Simulation summary

monoclinic copper oxyselenite, T/K = 600; DFT (r2SCAN); cubic force at classical thermal amplitudes (% of harmonic) 25; four-phonon scattering as a percentage of all scattering of heat-carrying phonons 16; percentage of κ_lat carried by phonon coherences 24